PET-MAD-S 1.6 (machine-learned potential) gives K4TlF5 in #79 a bulk modulus of 34 GPa.

SevenNet-l3i5 (machine-learned potential) gives Ni3AuSn2 in #191 a bulk modulus of 120 GPa.

EAM (force field) gives Zr8Pt2AgAu in #139 a bulk modulus of 119 GPa.

HSEsol predicts that VRh3Ga2 in #123 has a bulk modulus of 251 GPa.

EAM (force field) predicts that NiCuAl2 in I-4m2 (remark: doubtful: it relaxed to a cell whose proportions differ from the given one's by over 8%) has a bulk modulus of 87 GPa.

PET-OMat-S (machine-learned potential) gives Pd2AgZn in #123 a bulk modulus of 126 GPa.

MACE-MPA-0 (machine-learned potential) gives HfZrAsP in P-6m2 a bulk modulus of 134 GPa.

PET-OMAD-S+D3(BJ) (machine-learned potential) gives Zn3InAlS6 in #160 a bulk modulus of 70 GPa.

PET-OMAD-S (machine-learned potential) predicts that ordered Ba2Si0.5Ge0.5 in #166 has a bulk modulus of 17 GPa.

DFT (PBEsol) predicts that SrC2N2Se2 in #15 has a bulk modulus of 25 GPa.

MACE-MPA-0 (machine-learned potential) gives BaSr2La4O9 in #146 a bulk modulus of 84 GPa.

PET-MAD-S 1.6 (machine-learned potential) gives Cd2ZnSeTe2 in #36 a bulk modulus of 44 GPa.

DFT (PBEsol) predicts that NaSr2TlCl6 in R3 has a bulk modulus of 23 GPa.

HISS gives WNi2 in P6/mmm a bulk modulus of 298 GPa.

DFT-LDA gives ordered In0.4Al0.6P in #119 a bulk modulus of 81 GPa.

DFT (PBEsol) gives V3PdCu in #107 a bulk modulus of 200 GPa.

GAM gives Cs2Pb2O3 in R-3m a bulk modulus of 19 GPa.

DFT (PBEsol) predicts that B5N4Sb in #82 has a bulk modulus of 244 GPa.

DFT (PBEsol) gives ordered Mg0.5Hg0.5Te in #156 a bulk modulus of 39 GPa.

MACE-MPA-0 (machine-learned potential) predicts that YAuO2 in #166 has a bulk modulus of 118 GPa.

DFT (PBEsol) gives In2SnS in #122 a bulk modulus of 42 GPa.

PET-OMat-S (machine-learned potential) predicts that GaIn6N2As5 in R3m has a bulk modulus of 57 GPa.

SevenNet-0 (machine-learned potential) predicts that BiRhF6 in R-3 has a bulk modulus of 19 GPa.

DFT (PBEsol) gives Cd5ZnSe4Te2 in #8 a bulk modulus of 49 GPa.

SevenNet-0 (machine-learned potential) gives ordered ScAl0.75Ga0.25O3 in #2 a bulk modulus of 193 GPa.

DFT (PBEsol) gives In5P3Sb2 in R3m a bulk modulus of 54 GPa.

DFT-LDA predicts that ordered Ga0.75Al0.25As0.25Sb0.75 in #156 has a bulk modulus of 59 GPa.

DFT (PBEsol) gives Ru4NiRh3P4 in P-43m a bulk modulus of 256 GPa.

PET-OMat-S (machine-learned potential) predicts that MoCoRh5Pb in #47 has a bulk modulus of 190 GPa.

PET-OMat-S (machine-learned potential) gives IrCuGa4 in I422 a bulk modulus of 111 GPa.

PET-OMAD-S (machine-learned potential) gives NaIrSSe in #160 a bulk modulus of 65 GPa.

PET-MAD-S 1.6 (machine-learned potential) gives CGeSi3 in #160 a bulk modulus of 109 GPa.